According to r²SCAN+rVV10, orthorhombic antipolar ZrO$_2$ (space group No. 61, Pbca) containing zinc on 9.38% of its cation sites and charge-balancing oxygen vacancies on 4.69% of its O sites (zero stress, one Zr$_{29}$Zn$_3$O$_{61}$ special quasirandom structure (SQS)) (remark: not checked against measurements) has a ΔE relative to the polar Pca2_1 phase of -17.4 meV per formula unit. According to ωB97X-D3(BJ), the gas-phase reaction HfI4 + Si(OH)3(Si(OH)3) → Hf(Si(OH)3)I3 + SiI(OH)3 (second reactant: a molecular model of an oxygen vacancy, which is an Si-Si bond; surface modeled: silica) (remark: another of the model's groups binds in the highest saddle, which may lie too low) has a Δ‡S at 298 K and 1 bar (singlet PES, referenced to separated reactants) of -203.9 J/(mol K) and a change in zero-point energy on going from the free reactants to the singlet transition state of 3.1 kJ/mol. According to rev-vdW-DF2, the surface reaction WO(OH)_ads → WO_ads + OH_ads over W(110) has a W-O bond length in the transition state (breaking bond) of 2.95 angstrom, an imaginary frequency of the transition state (magnitude, rigid slab) of 191 1/cm, a net Bader charge of the adsorbate at the transition state of -1.08 e and a ZPE correction to E$_a$,fwd of -0.01 eV. According to PBEsol on rescaled r²SCAN geometries, F trapped at a vacancy in Mo in Im-3m (vacancies in equilibrium, under 1 bar each of HF and H2, if no compound forms) (remark: not checked against measurements) has a base-10 logarithm of the solid solubility of fluorine at 100 °C in atoms per matrix atom of -56.7, a base-10 logarithm of the solid solubility of fluorine at 400 °C in atoms per matrix atom of -32.9 and a base-10 logarithm of the solid solubility of fluorine at 800 °C in atoms per matrix atom of -21.8. According to harmonic transition-state theory on rev-vdW-DF2, AlH$_2$(acac)* → AlH$_2$* + acac* on NiAl(110) (Al/Ni termination) (acac: acetylacetonate) (remark: this method missed its lab check on barriers) has a log₁₀ of the forward rate constant k$_f$ (s⁻¹) at 200 °C of -1.7, a log₁₀ of the forward rate constant k$_f$ (s⁻¹) at 300 °C of 0.8, a log₁₀ of the forward rate constant k$_f$ (s⁻¹) at 400 °C of 2.6, a base-10 logarithm of the per-site reverse rate constant in s⁻¹ at 300 °C and unit coverages of 9.3 and a log₁₀ of the surface reaction probability per collision from the gas phase at 300 °C of -0.7. At the GGA-PBEsol level, rutile TiO2 with 1 Al for Ti and 1 F for O in 8 formula units (lowest arrangement found, (110) film clamped to the lattice of SnO2, space group P1, the ideal rutile cell's axes a ≤ b) (remark: the same calculation in PBEsol on the r2SCAN+rVV10 structure missed its lab check) shows an a-axis high-frequency permittivity ε$_∞$ of 5.91, a b-axis optical permittivity of 5.79 and an optical dielectric constant along the c axis of 5.96. According to r²SCAN+rVV10, magnesium-doped Hf$_{0.5}$Zr$_{0.5}$O$_2$ in the polar Pca2_1 phase, Mg on 6.25% of cation sites with compensating V_O on 3.12% of O sites (zero stress, one Hf$_{15}$Zr$_{15}$Mg$_2$O$_{62}$ special quasirandom structure (SQS)) has an ECN(Mg) of 5.2, an average first-shell bond length of Mg of 2.079 angstrom, an ECN(Hf) of 6.6, an average first-shell bond length of Hf of 2.123 angstrom, an ECN(Zr) of 6.6 and an average first-shell bond length of Zr of 2.141 angstrom. At the GGA-PBEsol level, perovskite NaTaO3 (stress-free, space group Pnma, pseudocubic axes a ≤ b ≤ c) (remark: the same calculation in r2SCAN+rVV10 missed its lab check; the soft mode is very sensitive to the pseudopotentials) shows a soft-mode frequency along the a axis of 83 1/cm, a wavenumber of the soft transverse optical phonon polarised along b of 83 1/cm, a soft phonon frequency for polarization along c of 96 1/cm, a proportion of the ionic dielectric response along a arising from the soft phonon of 0.52, a proportion of the ionic dielectric response along b arising from the soft phonon of 0.52 and a soft-mode fraction of the ionic dielectric constant along c of 0.92. According to PBEsol ΔSCF on HSE06 geometries, an O atom (bonded to 3 Si at 1.76 to 1.81 Å; 4.7 Å from the defect's centre; 5.7 Å into the amorphous SiO2 from the interface) at an O vacancy (charge +2; 3.0 Å into the amorphous SiO2 from the interface) in a stack of a-SiO$_2$-coated a-InGaZnO$_4$ (remark: atoms' shifts narrowly missed their lab check; one small model of the interface; includes a wider rearrangement of the stack; atoms move off their sites; includes this model's interface dipole; not converged with the cell's size) has an O 1s binding energy shift relative to the average inside the defect-free amorphous InGaZnO$_4$ of 4.34 eV and an O 1s core-level shift in the initial-state approximation, relative to the average for atoms inside the amorphous InGaZnO$_4$ in the absence of the defect of 2.89 eV. According to optB88-vdW//r²SCAN+rVV10, the reaction N-H* + WF6 → N-WF5* + HF on amorphous Si$_3$N$_4$ with surface densities of 4.3 NH$_2$ and 4.3 NH per nm² (1.16 nm² of surface per supercell) (remark: r2SCAN+rVV10 missed its lab check on barriers; its edge-sharing tetrahedra may be unusually reactive; one patch of a glass that a learned potential made; the adsorbed molecule has a nearly broken bond; the saddle may be that of another motion; the slab has a lower form) has an activation barrier from the adsorbed state of 0.72 eV. At the r²SCAN level, a zirconium-vacancy complex in copper (Cu) (in the lowest-lying minimum on its diffusion path) (remark: the same calculation in PBEsol missed its lab check) shows a P$_{min}$, lowest principal value of the elastic dipole tensor P$_{ij}$ (P > 0 for expansion) of 1.8 eV, an intermediate principal elastic dipole component (sign convention: positive = expansive) of 8.4 eV and a maximum eigenvalue of the elastic dipole tensor P$_{ij}$ (positive = expansive) of 8.8 eV. At the r²SCAN+rVV10 level, the ligand transfer O* + MoF6 → O-MoF5* + F*, which hands F to a top Ga atom (originally bonded to 3 O) on unmodified β-Ga$_2$O$_3$(010) surface (periodic surface cell, 1.37 nm² in area) (remark: the surface is metastable, as it has a lower form) shows a length of the newly formed F-Ga bond in the product of 1.74 angstrom and a length of the newly formed Mo-O bond in the product of 1.85 angstrom. At the harmonic transition-state theory on rev-vdW-DF2 level, the reaction MoCl* → Mo* + Cl* on Si-terminated tetragonal MoSi2(112) precovered with 7.3 Si per nm² (slab area 1.24 × 10⁻¹⁴ cm² per cell) (remark: this method missed its lab check on clean surfaces' barriers; the surface itself rearranges; the layer rearranges into a lower form than its reference; the saddle has no imaginary mode on a rigid slab; the layer rearranges into a higher form than its reference, and a lower one may exist; the search may have missed a lower arrangement of the layer; the products may have a lower form, or attract) shows a base-10 logarithm of the per-site reverse rate constant in s⁻¹ at 300 °C and unit coverages of 11.5. At the r²SCAN+rVV10 level, a freestanding (111)-oriented cubic fluorite CeO$_2$ (Fm-3m) film 3 cation layers thick (no adsorbates) (remark: not checked against measurements) shows a surface formation energy (mean of both faces) of 1.05 J/m2, an energy relative to the bulk cubic (fluorite, Fm-3m) phase of 558.9 meV per cation and an absolute difference in E$_{vac}$ between the top and bottom surfaces of 0.01 eV. According to HSE06-D3(BJ)//r²SCAN+rVV10, the reaction GeH3Cl(g) → GeH3* + Cl* (dissociative adsorption) at two bonded surface atoms (bare Si and bare Si) on otherwise H-covered Si(110) (1.25 nm² cell) (remark: not checked against measurements) has an adsorption energy prior to reaction, negative for binding of -0.65 eV and an E$_{rxn}$ (product vs. separated reactants) of -2.92 eV. According to RPBE//rev-vdW-DF2, the elementary step Si$_2$H$_6$(ad) → SiH$_3$SiH$_2$(ad) + H(ad) on acac-modified Ir(111) (ligand density 3.1 nm⁻²) (1.61 nm² cell, acac: acetylacetonate) (remark: it may split as it lands; the layer has a lower arrangement that the search missed; the barrier may be too high, as the path starts above the reactants' lowest state; the layer rearranges into a higher form than its reference, and a lower one may exist; the search may have missed a lower arrangement of the layer; the saddle is mainly another motion than the bond's breaking; the reactant is unbound in this method, so this means little) has an activation barrier relative to the adsorbed reactant of 1.54 eV.